Computed values

At the BLYP level, Ag₃Ge (space group Pm3̄m, no. 221) shows an electronic density of states near the Fermi level (within about 0.2 eV) of 0.325 states/eV per atom and a mean Fermi speed of 10.20 10⁵ m/s. According to PET-MAD-S 1.6 (machine-learned potential), BaTiO₃ (space group Amm2, no. 38) (at 4 GPa) has a H − H(Pm3̄m) of -3.48 meV atom⁻¹. At the DFT-PBEsol level, Ga₄Al₃N₄Sb₃ (space group Cm, no. 8) shows an average volume per atom of 16.4 Å³/atom. At the PET-OMAD-S+D3(BJ) (machine-learned potential) level, SrHfS₃ (space group P4mm, no. 99) shows a ΔH_f of -1.87 eV atom⁻¹. Experimentally, Pb3SO6 (P21/m) has a formation enthalpy of -1373.1 kJ/mol, or -1.4231 eV/atom (298 K). According to LAK, Pb₃SO₆ (space group Cmcm, no. 63) (remark: doubtful: it includes the strain energy of another functional's geometry) has a ΔH_f of -1.59 eV atom⁻¹. According to DFT-PBE, YSc₂AlN₄ (space group Cm, no. 8) (Cm configuration, 54% heteroatomic pairs) has a calculated energy band gap of 0.37 eV. According to DFT-PBE, La2LuAl3O9 (space group Cmmm) (at 5 GPa) has a longest La bond length in the first coordination shell of 2.760 Å and a ΔV/V of -2.388 %. According to SevenNet-0 (machine-learned potential), Au₄In₇Sb (space group R3m, no. 160) has a G_Hill of 6.01 GPa, a VRH-averaged elastic modulus E of 17.30 GPa, a c11 of 55.52 GPa, a c12 of 41.41 GPa, a c13 of 42.92 GPa and a c33 of 56.58 GPa.